Calculated properties

CdHgZn$_{2}$S$_{4}$ (space group P3m1, No. 156) by GGA-PBE => formation energy -0.59 eV per atom
In$_{2}$GaP$_{2}$Bi (space group P3m1, No. 156) by GGA-PBEsol => formation energy -0.10 eV per atom
InAu$_{2}$Sb$_{3}$ (space group Imm2, No. 44) by r²SCAN => formation energy -0.03 eV per atom
copper scandium oxide (space group P4/mmm, No. 123) by GGA-PBEsol => formation energy -1.90 eV per atom
Ti$_{2}$PdSi$_{3}$ (space group C222, No. 21) by GGA-PBEsol (remark: doubtful: it includes the strain energy of another functional's geometry) => formation energy -0.54 eV per atom
AsAlN$_{2}$ (space group P3m1, No. 156) by GGA-PBEsol => formation energy -0.27 eV per atom
Mn$_{2}$NiAg (space group P4/mmm, No. 123) by DFT-LDA => formation energy 0.42 eV per atom
ZrGeO4 (space group Cmmm) by SCAN => formation energy -2.73 eV per atom
Cd3SiTe (space group Pmmm) by DFT-LDA => formation energy 0.17 eV per atom
PbSiAs$_{2}$ (space group R3m, No. 160) by PBEsol+D3(BJ) (remark: doubtful: it includes the strain energy of another functional's geometry) => formation energy 0.32 eV per atom
Ni$_{4}$AgCuSn$_{2}$ (space group R3m, No. 160) by GGA-PBEsol => formation energy -0.02 eV per atom
YIn$_{2}$GaP$_{4}$ (space group Pmm2, No. 25) by GGA-PBE (remark: doubtful) => formation energy -0.31 eV per atom
Ba$_{3}$HfTi$_{2}$O$_{9}$ (space group Amm2, No. 38) by SevenNet-l3i5 (machine-learned potential) => formation energy -3.18 eV per atom
Hf3VS8 (space group P2/m) by DFT-LDA (remark: doubtful: it includes the strain energy of another functional's geometry) => formation energy -1.47 eV per atom
Fe3Co4PtNi4 (space group Pmm2) by r²SCAN (remark: doubtful: it includes the strain energy of another functional's geometry) => formation energy -0.12 eV per atom
ordered Sn$_{0.125}$Ge$_{0.875}$ (space group P3m1, No. 156) by GGA-PBE => formation energy 0.04 eV per atom